* RhAg4 (#87), +2.4% uniaxial strain along [001], other dimensions held: r²SCAN+rVV10 density of states within about 0.2 eV of the Fermi energy 0.438 states/eV per atom